DFT results

Calculations on LaAu$_5$ (P6/mmm, no. 191) with GGA-PBEsol (remark: without LO-TO splitting) yield a top zone-centre optical mode of 197 cm^-1.